According to r2SCAN + harmonic transition-state theory, an O dangling bond (backed by one Si) near the interface of SiO2 on Si0.75Ge0.25(001) strained to Si (5.3 Å into the amorphous SiO2 from interface 1, total charge 0, reaction: O-H → bare O + H on a nearby anion) (remark: one path at one site in one model; only H's modes are counted; no tunnelling; not checked against measurements) has a kf,H/kf,D at 125 °C of 2.6, a kf,H/kf,D at 400 °C of 2.0, a hydrogen/deuterium rate ratio of the back reaction at 125 °C of 2.7 and a hydrogen/deuterium rate ratio of the back reaction at 400 °C of 2.0.